DFT results

formula & symmetry & method & result \\
\hline
Na1 P1 Pb1 & P63mc & r2SCAN+rVV10 & net moment 0.00 μB/atom \\
Ba1 Ge1 H1 Sn1 & P4/nmm & r2SCAN+rVV10 & energy of formation -0.47 eV/atom \\